Simulation summary

Au2TiSe3 in Imm2, no. 44; DFT (LDA); calculated band gap: 0.35 eV